Simulation summary

According to the study of adsorption in HSE06+D4 (starting from r2SCAN+rVV10's structures), the (110) surface of CaIn2SnN4 in Pmn21 has a ΔE<sub>ads</sub> of O (HSE06-D4) of 1.76 eV, a ΔE<sub>ads</sub> of S (HSE06-D4) of -0.79 eV and a HSE06-D4 adsorption energy of O relative to that of S of 2.55 eV. At the the study of adsorption in HSE06+D4 (starting from r2SCAN's structures) level, a (1 0 2) slab of tetragonal ZnCd<sub>2</sub>HgSe<sub>4</sub> in I-42m, no. 121 shows a ΔE<sub>ads</sub> of O (HSE06-D4) of 2.31 eV, a ΔE<sub>ads</sub> of S (HSE06-D4) of 0.71 eV and a HSE06-D4 adsorption energy of O relative to that of S of 1.60 eV. According to the study of adsorption in HSE06+D4 (starting from r2SCAN's structures), a (1 0 0) slab of triclinic GaMnO<sub>3</sub> in P-1, no. 2 (slab: large) has a ΔE<sub>ads</sub> of O (HSE06-D4) of 3.90 eV. According to the study of adsorption in HSE06+D4 (starting from r2SCAN+rVV10's structures), a (1 0 2) slab of tetragonal InZn<sub>2</sub>AgTe<sub>4</sub> in I-42m, no. 121 has a ΔE<sub>ads</sub> of O (HSE06-D4) of 1.98 eV, a ΔE<sub>ads</sub> of S (HSE06-D4) of 0.54 eV and a HSE06-D4 adsorption energy of O relative to that of S of 1.43 eV. According to the study of adsorption in HSE06+D4 (starting from r2SCAN's structures), the (0001) surface of YHfPd6 in P63/mmc has a ΔE<sub>ads</sub> of O (HSE06-D4) of -0.22 eV. At the the study of adsorption in HSE06+D4 (starting from r2SCAN's structures) level, a (1 0 2) slab of tetragonal GaZn<sub>2</sub>AgS<sub>4</sub> in I-42m, no. 121 shows a ΔE<sub>ads</sub> of O (HSE06-D4) of 2.24 eV, a ΔE<sub>ads</sub> of S (HSE06-D4) of 0.59 eV and a HSE06-D4 adsorption energy of O relative to that of S of 1.64 eV. At the the study of adsorption in HSE06+D4 (starting from r2SCAN's structures) level, the (001) surface of KHf20Ta6C24Se4 in P2/m shows a ΔE<sub>ads</sub> of O (HSE06-D4) of 2.48 eV. At the the study of adsorption in HSE06+D4 (starting from r2SCAN's structures) level, the (001) surface of YHfAu5 in P4/nmm shows a ΔE<sub>ads</sub> of O (HSE06-D4) of 2.69 eV.